Simulation summary

orthorhombic Ce2SiO4Te (space group Pbcm, No. 57); r2SCAN+U; B_0: 110 GPa